DFT results

Q: What does r²SCAN give for a neutral Ga-on-Sb antisite (site 1 of 4) in GaAl7As4Sb4 in R3m (48-atom cell, from the pure elements) (remark: doubtful: it includes the strain energy of another functional's geometry)?
A: The formation enthalpy is 1.87 eV.

Q: What does PBEsol give for a neutral Ag vacancy (site 1 of 2) in Ba2Ag in P31m (27-atom cell, Ba-rich)?
A: The formation enthalpy is 0.47 eV.

Task: estimate the r2SCAN+D3(BJ) result for neutral V<sub>O</sub> (site 2 of 3) in LiSc<sub>2</sub>RuO<sub>6</sub> in P2<sub>1</sub>/c (pure-element reservoirs, 40-atom supercell) (remark: not the ground state).
Answer: formation enthalpy 4.14 eV

Task: estimate the LAK result for neutral Ta<sub>Nb</sub> in ordered Ta<sub>0.5</sub>Nb<sub>0.5</sub>C in R-3m (pure-element reservoirs, 32-atom supercell) (remark: doubtful: it includes the strain energy of another functional's geometry).
Answer: formation enthalpy -0.09 eV

Q: What does HSE06 give for a neutral O interstitial in CaSO4 in I41/a (24-atom cell, from the pure elements) (remark: doubtful: it includes the strain energy of another functional's geometry)?
A: The formation enthalpy is 2.75 eV.

Q: What does HSE06 give for neutral V<sub>Y</sub> in Mg<sub>3</sub>Y<sub>3</sub>PtCuZn in P3 (pure-element reservoirs, 27-atom supercell) (remark: doubtful: it includes the strain energy of another functional's geometry)?
A: The formation enthalpy is 2.88 eV.

Q: What does PBEsol give for a neutral Al vacancy in ZnAl2Se4 in P-42m (56-atom cell, from the pure elements)?
A: The formation enthalpy is 4.01 eV.

Q: What does r2SCAN+SOC give for a neutral Ba vacancy (site 2 of 2) in Ba3Zn4Ge2 in C2/m (27-atom cell, from the pure elements) (remark: doubtful: it includes the strain energy of another functional's geometry)?
A: The formation enthalpy is 2.83 eV.

Q: What does BEEF-vdW give for neutral V<sub>Ni</sub> (site 1 of 2) in MoPtNi<sub>2</sub> in Pnma (pure-element reservoirs, 32-atom supercell) (remark: doubtful: it includes the strain energy of another functional's geometry)?
A: The formation enthalpy is 1.34 eV.

Q: What does r2SCAN+SOC give for neutral V<sub>Pt</sub> in CaLa<sub>2</sub>Pt<sub>2</sub> in P4/mbm (pure-element reservoirs, 30-atom supercell) (remark: doubtful: it includes the strain energy of another functional's geometry)?
A: The formation enthalpy is 2.49 eV.

Q: What does SevenNet-l3i5 (machine-learned potential) give for a neutral Ni vacancy in RhNiCu2 in R-3m (36-atom cell, from the pure elements)?
A: The formation enthalpy is 1.42 eV.

Task: estimate the HSE06+D3(BJ) result for a neutral Sn vacancy in HfSnTe4 in Cmc21 (36-atom cell, from the pure elements) (remark: doubtful: it includes the strain energy of another functional's geometry).
Answer: formation enthalpy 2.60 eV

Task: estimate the LDA result for neutral In<sub>Ga</sub> (site 2 of 3) in InGa<sub>5</sub>P<sub>6</sub> in P2 (pure-element reservoirs, 24-atom supercell) (remark: doubtful: it includes the strain energy of another functional's geometry).
Answer: formation enthalpy 0.42 eV

Q: What does r²SCAN give for neutral V<sub>Ta</sub> in Ta<sub>2</sub>MoCo<sub>9</sub> in P-3m1 (pure-element reservoirs, 36-atom supercell)?
A: The formation enthalpy is 4.29 eV.

Q: What does PBEsol give for a neutral Cr vacancy (site 1 of 2) in Cr5MnSi2 in P-4m2 (32-atom cell, from the pure elements)?
A: The formation enthalpy is 2.26 eV.

Task: estimate the r²SCAN result for a neutral Ba-on-Zr antisite in Ba3Zr2TaO9 in P-3m1 (30-atom cell, from the pure elements).
Answer: formation enthalpy 2.91 eV

Task: estimate the PBEsol result for neutral V<sub>Mg</sub> (next to 4 Mg and 4 Pt) in Mg<sub>5</sub>Pt<sub>2</sub> in P-1 (28-atom simulation cell, Pt-rich chemical potentials).
Answer: formation enthalpy 1.02 eV

Task: estimate the HSE06 result for neutral V<sub>Hg</sub> in ordered Mg<sub>0.5</sub>Hg<sub>0.5</sub>I in P6<sub>3</sub>/mmc (pure-element reservoirs, 32-atom supercell).
Answer: formation enthalpy -0.09 eV

Q: What does r²SCAN give for neutral F<sub>i</sub> in Ag<sub>2</sub>HgSe<sub>2</sub> in C2/m (pure-element reservoirs, 35-atom supercell)?
A: The formation enthalpy is -1.77 eV.

Q: What does OFR2 give for neutral V<sub>Ta</sub> (site 2 of 2) in MgTa<sub>3</sub>B<sub>8</sub> in P6/mmm (pure-element reservoirs, 48-atom supercell) (remark: doubtful: it includes the strain energy of another functional's geometry)?
A: The formation enthalpy is 2.04 eV.

Task: estimate the MACE-MPA-0 (machine-learned potential) result for a neutral Al vacancy in AgAlGeS4 in I-4 (35-atom cell, from the pure elements).
Answer: formation enthalpy 5.28 eV

Q: What does r2SCAN+D3(BJ)-ATM give for a neutral Cu interstitial in Mg2Cd2Se3Te in R3m (32-atom cell, from the pure elements) (remark: doubtful: it includes the strain energy of another functional's geometry)?
A: The formation enthalpy is 2.08 eV.

Task: estimate the PBEsol result for neutral V<sub>As</sub> (site 2 of 4) in In<sub>3</sub>Ga<sub>2</sub>AlAs<sub>6</sub> in Pmm2 (pure-element reservoirs, 24-atom supercell).
Answer: formation enthalpy 2.53 eV

Q: What does PET-OMat-S (machine-learned potential) give for neutral V<sub>Mg</sub> in SrMg<sub>2</sub>WN<sub>4</sub> in Pmn2<sub>1</sub> (pure-element reservoirs, 32-atom supercell)?
A: The formation enthalpy is 5.42 eV.

Task: estimate the r2SCAN+rVV10 result for a neutral Na vacancy (site 2 of 2) in Na2ZnO2 in P21/c (40-atom cell, from the pure elements).
Answer: formation enthalpy 3.26 eV

Q: What does MACE-MPA-0 (machine-learned potential) give for neutral V<sub>S</sub> (site 4 of 4) in CaB<sub>2</sub>S<sub>4</sub> in Cc (pure-element reservoirs, 42-atom supercell)?
A: The formation enthalpy is 1.22 eV.

Task: estimate the PBEsol result for neutral V<sub>Ir</sub> in Mg<sub>6</sub>Ir in Cmcm (42-atom simulation cell, Ir-rich chemical potentials).
Answer: formation enthalpy 1.74 eV

Task: estimate the PET-OMat-S (machine-learned potential) result for neutral Ni<sub>Ir</sub> in Ir<sub>3</sub>NiB<sub>3</sub> in R-3 (pure-element reservoirs, 28-atom supercell).
Answer: formation enthalpy 0.12 eV

Task: estimate the PBEsol result for neutral V<sub>Sc</sub> (site 1 of 3) in Sc<sub>2</sub>ZrCo<sub>3</sub> in P-3m1 (pure-element reservoirs, 36-atom supercell).
Answer: formation enthalpy 3.16 eV

Task: estimate the r2SCAN+D3(BJ) result for neutral V<sub>Ga</sub> (next to 1 Ga and 3 Se) in ordered GaSe<sub>0.5</sub>S<sub>0.5</sub> in R-3m (pure-element reservoirs, 32-atom supercell).
Answer: formation enthalpy 2.91 eV

Q: What does HSE06 give for a neutral S vacancy (site 3 of 5) in CdHg3ZnS5 in Cm (30-atom cell, from the pure elements) (remark: doubtful: it includes the strain energy of another functional's geometry)?
A: The formation enthalpy is 1.56 eV.

Task: estimate the r²SCAN result for neutral V<sub>P</sub> in ordered Ta<sub>0.25</sub>Nb<sub>0.75</sub>As<sub>0.5</sub>P<sub>0.5</sub> in C2 (pure-element reservoirs, 32-atom supercell).
Answer: formation enthalpy 4.62 eV